Crystal	Space group	Case	Method	Remark	Result	experimental value
Co5Ni	P-62m	(10-10) surface, 7.4 Å film	HSE06 hybrid DFT	doubtful: the run may have ended in a false, metastable or unconverged electronic or spin state	net magnetic moment μ 1.81 μ_B/atom	-
rock salt yttrium monosulphide	-	(001) facet, 8.2 Å film	DFT (PBEsol)	-	calculated energy band gap 0.00 eV	bulk YS (Fm-3m): band gap = 0 eV (a metal, no gap)
orthorhombic GaInAs₂	Pmm2	substitutional P on the As site (next to 3 Ga and 1 In), 1 in 12	HSE12s	-	calculated largest gap near E_F 0.792 eV; calculated energy separation between the highest filled and lowest empty states 0.792 eV	Ga0.5In0.5As (alloy): band gap = 0.8 eV (polycrystal, 100 K, direct, n = 5e16 to 2.5e18 cm-3, photoconductivity)
orthorhombic SnGaZnSb₃	Imm2	(100) facet, 8.8 Å film	DFT (PBEsol)	-	mean nearest-neighbour distance 2.684 Å; vertical distance between the film's topmost and bottommost nuclei 7.532 Å; smallest interatomic separation 2.626 Å	-
Ni3In	P63/mmc	Si substituting for Ni, 1 in 18	r2SCAN meta-GGA	doubtful: the result may have an error that comes from the set-up or the analysis	avg. dopant–NN distance (12 neighbors) 2.628 Å	-
triclinic C₃NH₅Br	P1̄	-	r2SCAN+D3(BJ)	doubtful	reciprocal of the direction-averaged inverse hole effective mass 2.661 m₀	-
monoclinic Al₃TiTa₁₁C₉	Cm	far pair	DFT (PBEsol)	-	density of electronic states g(E) within roughly 0.4 eV on either side of the Fermi level 0.275 states/eV per atom	-
tetragonal TaScBa₂O₆	P4/mmm	neutral interstitial O, 40-atom cell, from the pure elements	r2SCAN meta-GGA	-	E_f 0.88 eV	-
cubic Pt₂YCa	Fm3̄m	-	DFT (PBEsol)	-	density of electronic states g(E) within roughly 0.4 eV on either side of the Fermi level 0.420 states/eV per atom	-
trigonal Ga₃N₂P	P3m1	-	r2SCAN meta-GGA	-	a-axis lattice constant 3.395 Å; c lattice constant 8.454 Å; crystal density 5.278 g/cm^3; mean nearest-neighbour distance 2.011 Å; smallest interatomic separation 1.948 Å	-
Zr6CoCl15	Im-3m	neutral Cl vacancy (site 1 of 2), 44-atom cell	DFT (PBEsol)	doubtful: the moment doesn't fit the electron count, so bands are partly filled on this k-mesh	total spin moment per cell 0.743 Bohr magnetons; highest spin moment of any atom 0.321 Bohr magnetons	-
cubic Sc₇YN₈	Fm3̄m	neutral antisite Y on the Sc sublattice (site 1 of 2), 32-atom cell	HISS	-	calculated largest gap near E_F 1.425 eV; calculated energy separation between the highest filled and lowest empty states 1.425 eV	-